Sr₂Si₅N₈ (Pmn2₁) was studied in HSE06, where its calculated lowest direct bandgap equals 4.52 eV. In the lab, it shows an optical gap of 4.4 eV (approximate, reflection spectrum).
Na₃Li₃BeS₄ (P6₃mc) was studied in HSEsol, where its calculated lowest direct bandgap equals 4.44 eV, its crystal density equals 2.03 g/cm³ and its signed distance to the hull of all other phases (positive above) equals 35 meV/atom.